First-principles data

According to HSE, Mn on Ti's site in rhombohedral BaTiO3 [R3m] (with the pure elements as reservoirs) (remark: a hybrid suits this metal reservoir poorly; not checked against measurements) has an E_form at the VBM (q = -2) of 8.83 eV and an E_form at the VBM (q = -3) of 12.37 eV. According to r2SCAN with HSE06 band edges, interstitial N in cubic Sc2O3 [Ia-3] (in the growth that favours it most, with chemical potentials relative to the elements of -1.03 eV for N) (remark: a lower state may be missing; the guest may have taken a host atom's site; not checked against measurements) has an E_form at the VBM (q = -3) of 14.96 eV.